optB88-vdW//r²SCAN+rVV10 gives the reaction O-H* + Hf(NO3)4 → O-Hf(NO3)3* + HNO3 at a full inhibitor layer of acetic acid (bound by AcOH + OH* → C2H3O2* + H2O; 6.7 per nm²), less one molecule per cell, on amorphous HfO2 film surface with an areal OH density of 6.7/nm² (1.19 nm² surface unit cell) (remark: not checked against measurements; a surface atom is drawn up, over an unknown barrier; one patch of a glass that a learned potential made) a final-state energy with products adsorbed, relative to reactants at infinite separation of -0.89 eV and a reaction energy from the separated reactants to the separated products of -0.42 eV.